Simulation summary

## monoclinic Sr$_{4}$LaO(BO$_{3}$)$_{3}$(010) surface in Cm
band alignment (HSE06, as a correction to r2SCAN) results
remark: from the mean of two faces 0.4 eV apart; a learned potential puts a cut that couldn't be used 0.28 J/m² lower
E$_{CBM}$ − E$_{CBM}$(GaN) at the HSE06 level: 2.75 eV
HSE06 valence band offset (hole barrier) from GaN: -0.23 eV
HSE06 limiting barrier height from GaN at the most stable surface: -0.23 eV

## BiScO3 in C2/c, (111) surface
band alignment (HSE06, as a correction to r2SCAN) results
E$_{CBM}$ − E$_{CBM}$(GaN) at the HSE06 level: 1.17 eV
HSE06 valence band offset (hole barrier) from GaN: -0.37 eV
HSE06 limiting barrier height from GaN at the most stable surface: -0.37 eV